DFT results

| compound | symmetry | system | functional | remark | result |
|---|---|---|---|---|---|
| monoclinic barium aluminum niobium oxide (BaAlNbO5) | C2/c | potassium-on-barium substitution | r2SCAN with HSE06 band edges | further charges may be stable | emission width at 300 K (electron capture at charge 0) 0.74 eV |
| tetragonal Be2SeS | I-42d | sulfur monovacancy | r2SCAN with HSE06 band edges | further charges may be stable | emission width at 300 K (hole capture at charge +1) 0.54 eV |
| ferroelectric orthorhombic hafnium oxide | - | niobium-on-hafnium substitution | r2SCAN with HSE06 band edges | - | emission width at 300 K (hole capture at charge 0) 0.65 eV |
| orthorhombic magnesium cadmium telluride (MgCd3Te4) | Amm2 | antisite tellurium on the cadmium sublattice, 2a position with (x, y, z) = (0, 0, 0.5) | r2SCAN+rVV10 with HSE06 band edges | - | emission width at 300 K (electron capture at charge +1) 0.38 eV |